DFT results

Sc6Se2S (P2_1/c, monoclinic) by r2SCAN+rVV10 -> elongation of the crystal's equilibrium form 1.02, degree of flatness of the equilibrium particle shape 1.04, relative area of the most exposed facet family in the Wulff construction 17 %, ⟨γ⟩_Wulff 1.264 J/m2, nanoparticle formation energy (size 5 nm) -1.061 eV/atom, Wulff shape sphericity Ψ 0.96
In2SnTe (P-4m2, tetragonal) by DFT-r2SCAN -> modulus of rigidity 18 GPa, modulus of elasticity in tension 46 GPa
LaCuTeS (P2_1/c, monoclinic) by DFT-HSE06 -> computed band gap 1.1 eV
Mn2FeCoP2 (Pmc2_1, orthorhombic), (102) face by DFT-r2SCAN -> energy of hydrogen adsorption with the regularized-restored SCAN (r²SCAN) functional -0.78 eV, energy of oxygen adsorption with the regularized-restored SCAN (r²SCAN) functional -0.46 eV, r2SCAN adsorption energy of H relative to that of O -0.32 eV